Simulation summary

At the r²SCAN+rVV10 level, Y-doped m-HfO2 (P21/c), 6.25 cat% Y, with 1.56% compensating O vacancies (εxx = εyy = +2% referred to the polar phase's (111) plane, this phase's own lowest-energy orientation, one SQS realization, Hf30Y2O63) shows an effective coordination number (ECN) of Y of 6.2, an average bond length of Y of 2.238 Å, an effective coordination number (ECN) of Hf of 6.6, an average bond length of Hf of 2.122 Å, an effective coordination number (ECN) of O of 3.4 and an average bond length of O of 2.125 Å.
At the r²SCAN+rVV10 level, tetragonal (P42/nmc) HfO2 with Y on 12.5% of the cation sites and compensating vacancies on 3.12% of the O sites, with the dopants filling adjacent cation planes in turn, normal to the polar phase's a axis (stress-free, Hf28Y4O62 cell) (remark: the tetragonal cell is distorted, and is tetragonal only on average) shows an effective coordination number (ECN) of Y of 7.2, an average bond length of Y of 2.313 Å, an effective coordination number (ECN) of Hf of 6.7, an average bond length of Hf of 2.136 Å, an effective coordination number (ECN) of O of 3.5 and an average bond length of O of 2.152 Å.